Computed values

With r2SCAN meta-GGA, we obtain for tetragonal Nb2FePd in #123 a first-neighbor distance r(Nb–Fe) of 2.63 Å and a first-neighbor distance r(Nb–Pd) of 2.88 Å.